Simulation summary

formula  symmetry  case  method  volume [Å³ per atom]
CdCu2GeSe2Te2  Fmm2  uniaxial [100] strain of -1.6%  PBEsol  25.1